Sc2TiO5 in Cmc21, O vacancy; the study of a defect in HSE06 (with r2SCAN's lattice and size correction); ΔE between deepest V_anion level and nearest band edge (HSE06) 1.26 eV
PbS in Cmcm, S vacancy; the study of a defect in HSE06 (with r2SCAN+rVV10's lattice and size correction); ΔE between deepest V_anion level and nearest band edge (HSE06) 0.56 eV; donor ionisation energy EC − ED calculated with HSE06 0.56 eV
1T-HfSe2 in P-3m1, No. 164, missing Se atom; a hydrogen-like model (on r2SCAN+rVV10's band mass) (remark: a hydrogen-like estimate); ΔE between deepest V_anion level and nearest band edge (HSE06) 0.05 eV; donor ionisation energy EC − ED calculated with HSE06 0.01 eV